Task: estimate the r²SCAN result for a neutral Ni vacancy in YNi3 [P-4m2] (Ni-rich).
Answer: ΔE_f 0.34 eV

Task: estimate the r²SCAN result for a neutral vacant S site (VS) in triclinic Y13BaK12SbS25 [P1] (S-rich growth conditions).
Answer: ΔE_f 5.19 eV

Task: estimate the r²SCAN result for a neutral N vacancy in Mn4ScN5 [I4/m] (N-rich).
Answer: ΔE_f 1.12 eV

Task: estimate the r²SCAN result for a neutral vacant Ca site (VCa) in tetragonal Al2CaTe4 [I422] (Ca-rich growth conditions).
Answer: ΔE_f 5.05 eV

Task: estimate the r2SCAN+rVV10 result for a neutral vacant Te site (VTe) in tetragonal Ba4GeTe2 [I-42d] (Te-rich growth conditions).
Answer: ΔE_f 4.57 eV

Q: What does r²SCAN give for a neutral vacant Cu site (VCu) in monoclinic Sn5Cu3Pt2Hf2Sc3 [C2] (Cu-rich growth conditions)?
A: The ΔE_f is 1.36 eV.

Task: estimate the r²SCAN result for a neutral vacant O site (VO) in tetragonal Nb3Ru2O10 [P4_2/mnm] (O-rich growth conditions).
Answer: ΔE_f 4.39 eV

Q: What does r2SCAN+rVV10 give for a neutral vacant Cd site (VCd) in monoclinic InCd6Tl2Li3Te4Se8 [P2] (Cd-rich growth conditions)?
A: The ΔE_f is 3.47 eV.